Computed values

Formula & Symmetry & Case & Functional & Remark & Result \\
\hline
silica (SiO2) & #152 & α-quartz structure, uniaxial tension along [2-1-10], all other stress components relaxed & r²SCAN & past the peak, where the crystal may have given way; past the first instability in r2SCAN & transverse strain along [01-10] at 36.9% tensile strain -3.8 % \\
pair of neutral Cr and Tl atoms in vacuum & - & lowest state identified, negative values mean the thallium end is negative & scalar-relativistic r2SCAN & - & electric dipole moment μ(r = 1.3 Å) -0.16 D; electric dipole moment μ(r = 1.4 Å) -2.60 D; electric dipole moment μ(r = 1.5 Å) -2.95 D; electric dipole moment μ(r = 1.6 Å) -0.43 D; electric dipole moment μ(r = 1.8 Å) -0.81 D; electric dipole moment μ(r = 2 Å) -1.11 D \\
the reaction COOH* → CO2* + H* on Al/Rh-terminated RhAl(110) & - & - & optB88-vdW//rev-vdW-DF2 & not checked against measurements & reaction energy at infinite separation of the adsorbed species -0.09 eV \\
Si(111), with one H on each top Si atom & - & etch step (*Si)3Si• + CF3I(g) → (*Si)3SiI + CF3(g) (the dangling bond taking I from CF3I), 1.15 nm² cell & transition-state theory on rev-vdW-DF2//r2SCAN+rVV10 & r2SCAN+rVV10 missed its lab check on barriers; a barrierless path may exist; semilocal DFT tends to lower or remove radicals' barriers & common logarithm of the rate in s⁻¹ per empty site for crossing the barrier from the gas at 1 Torr and 25 °C 3.2; common logarithm of the rate in s⁻¹ per empty site for crossing the barrier from the gas at 1 Torr and 250 °C 2.6; common logarithm of the rate in s⁻¹ per empty site for crossing the barrier from the gas at 1 Torr and 600 °C 2.4; log10 k (k in s⁻¹, reaction from the adsorbed state, 25 °C) 9.5; log10 k (k in s⁻¹, reaction from the adsorbed state, 250 °C) 10.9; log10 k (k in s⁻¹, reaction from the adsorbed state, 600 °C) 11.6 \\
the Σ5 (001) twist grain boundary in bcc Mo & - & - & r²SCAN & not checked against measurements & work of separation, W_sep 4.71 J/m² \\
amorphous In-Ga-Zn-O (In:Ga:Zn = 1:3:2) & - & O atom (bonded to 1 Ga and 2 Zn; to 2 Ga and 2 Zn without the defect; 2.68 Å from the defect) at interstitial H (charge -1; as H on metal; nearest metals Zn at 1.8 Å, In at 1.8 Å, Ga at 2.6 Å, Zn at 2.9 Å and Zn at 3.0 Å) & LAK on r2SCAN geometries & such values missed their lab check; a learned potential made the glass; usually not the lowest form at this charge & electric quadrupole coupling constant C_Q of the O-17 nucleus 3.76 MHz \\
clean TiSi2(001) with the C54 structure & - & reaction [C4H7O]* + Ru(tmm)(CO)3 → [C4H7O]Ru(tmm)(CO)2* + CO (Ru(tmm)(CO)3 = tricarbonyl(trimethylenemethane)ruthenium) at a full inhibitor layer of butanal (bound by butanal → C4H7O* + H*; 3.8 per nm²), supercell area 1.57 nm², p_gas = 10 Pa & transition-state theory on optB88-vdW//r2SCAN+rVV10 & not checked against measurements; from a constrained structure, not a true saddle; the constraint may raise the top; the slab has a lower form; with estimated vibrations & Arrhenius activation energy referenced to the adsorbed state at 250 °C 2.49 eV; log10 of the rate constant from the adsorbed state in s⁻¹ at 250 °C -12.6; log10 k_r (reverse reaction, k_r in s⁻¹) at 250 °C -4.1; log10 of the reactive sticking coefficient at 250 °C -22.6 \\
decomposition of adsorbed SiI3OC(CH3)(CHC(CH3)(O)) to adsorbed SiI2OC(CH3)(CHC(CH3)(O)) and an adsorbed iodine atom on the silicon-terminated (011) surface of IrSi (indexed with b < a < c) & - & - & harmonic transition-state theory on RPBE//rev-vdW-DF2 & a lower, chelated state may have been missed; the barrier may be too low, as DFT didn't follow the whole path & log10 of the forward rate coefficient in s⁻¹ at 200 °C 9.5; log10 of the forward rate coefficient in s⁻¹ at 300 °C 10.1; log10 of the forward rate coefficient in s⁻¹ at 400 °C 10.6 \\